Mo₃Zn₂O₈ in No. 186 / HSE06 hybrid DFT / formation energy -1.84 eV per atom